| formula | symmetry | system | theory | remark | result |
|---|---|---|---|---|---|
| ordered Hf0.5Zr0.5O2 | Pc | Mg_Hf–H_i pair, polar orthorhombic phase, Hf and Zr in alternate (001) planes, charge 0, spin 1/2, about C1 symmetry, nucleus: Zr with 7 O at 2.02 to 2.28 Å, 2.27 Å from the atom with the most spin | PBEsol on HSE06 geometries | this charge is never the stable one | quadrupole interaction constant eQV_zz/h for zirconium-91 -30.1 MHz; Voronoi spin population of the atom -0.009 electrons |
| monoclinic ZrO2 | - | Nb_Zr–Sr_Zr pair, charge -2, spin 1/2, about C1 symmetry, nucleus: Zr with 7 O at 2.06 to 2.27 Å, 3.41 Å from the atom with the most spin | DD-PBE0 on HSE06 geometries | not checked against measurements | quadrupole interaction constant eQV_zz/h for zirconium-91 -23.3 MHz |